triclinic Ba2V3F12 (barium vanadium fluoride) [P-1, no. 2] | r2SCAN+U | mean Bader basin volume (Ba) 23.7 Å³ | mean Bader basin volume (V) 8.3 Å³ | mean Bader basin volume (F) 13.5 Å³
orthorhombic Au2PdAl intermetallic [Fmmm, no. 69] | DFT-r2SCAN | mean Bader basin volume (Au) 20.2 Å³ | mean Bader basin volume (Pd) 17.3 Å³ | mean Bader basin volume (Al) 6.4 Å³